MgCd6Se5Te2 (No. 160)
functional: DFT-HSE06
volume: 30.4 Å³ per atom

RbBeP (No. 194)
functional: DFT-PBEsol
volume: 21.8 Å³ per atom